## intermetallic AlHf₂Ti in P4/mmm
GGA-PBEsol results
min. optical phonon freq. at Γ (imag. as negative): 89.32 cm^-1

## intermetallic Ba₂Au in Fm-3m
SevenNet-0 (machine-learned potential) results
min. optical phonon freq. at Γ (imag. as negative): 48.38 cm^-1

## CdZn3W4O16 in P2, +2% biaxial strain in the (100) plane, other dimensions held
r2SCAN meta-GGA results
min. optical phonon freq. at Γ (imag. as negative): 58.74 cm^-1
average ε∞: 4.704
orientationally averaged refractive index in the long-wavelength limit: 2.169

## Ca2SnO4 in Pbam
GGA-PBEsol results
min. optical phonon freq. at Γ (imag. as negative): 103.9 cm^-1
average κL at 300 K: 9.991 W/mK
directionally averaged lattice thermal conductivity at 300 K without isotope scattering: 10.15 W/mK

## Cs2RbAsF6 in Fm-3m
HSE12s+SOC results
min. optical phonon freq. at Γ (imag. as negative): -115.1 cm^-1

## intermetallic Nb₄Co in I4/m
r2SCAN meta-GGA results
min. optical phonon freq. at Γ (imag. as negative): 128.9 cm^-1

## intermetallic HfTiNbGa in P4mm
r2SCAN meta-GGA results
min. optical phonon freq. at Γ (imag. as negative): 129.9 cm^-1

## intermetallic La₃Ga₂ in I4/mmm
r2SCAN meta-GGA results
min. optical phonon freq. at Γ (imag. as negative): 37.74 cm^-1

## ordered Sn₀.₅Ge₂.₅N₄ in F-43m, (001) biaxial strain, ε = -0.8%
GGA-PBEsol results
min. optical phonon freq. at Γ (imag. as negative): 147.2 cm^-1
average κL at 300 K: 32.53 W/mK
phonon thermal conductivity perpendicular to the c-axis at 300 K: 32.15 W/mK
c-axis lattice thermal conductivity at 300 K: 33.28 W/mK
directionally averaged lattice thermal conductivity at 300 K without isotope scattering: 34.27 W/mK

## HfGeO4 in I41/a
GGA-PBEsol results
min. optical phonon freq. at Γ (imag. as negative): 139.9 cm^-1

## MgCuF₄ (magnesium copper fluoride) in P2₁/c, in the unit cell of MgAgF₄
SevenNet-l3i5 (machine-learned potential) results
min. optical phonon freq. at Γ (imag. as negative): 72.82 cm^-1

## Cs2 Li4 P1 Sb1 in Pmm2
GGA-PBEsol results
min. optical phonon freq. at Γ (imag. as negative): 28.27 cm^-1

## Sc2SnTe4 in Cmmm
GGA-PBEsol results
min. optical phonon freq. at Γ (imag. as negative): 49.37 cm^-1

## intermetallic PdIn₂ in I4/mcm, (100) biaxial strain, ε = -1.6%
r2SCAN meta-GGA results
min. optical phonon freq. at Γ (imag. as negative): 72.13 cm^-1

## intermetallic NiCuSn₄ in P4/mmm, sheared by +2.4% between the [110] and [001] axes
SevenNet-0 (machine-learned potential) results
min. optical phonon freq. at Γ (imag. as negative): 37.51 cm^-1

## Ca2 O1 Po1 in P4/nmm
HSE06 hybrid DFT results
min. optical phonon freq. at Γ (imag. as negative): 47.06 cm^-1